Calculated properties

- SnTiZr2O8 in I-4m2: revPBE (remark: doubtful: it includes the strain energy of another functional's geometry) ΔE_mix vs. I41/amd ZrSnO4 and I41/amd ZrTiO4 8.133 meV atom⁻¹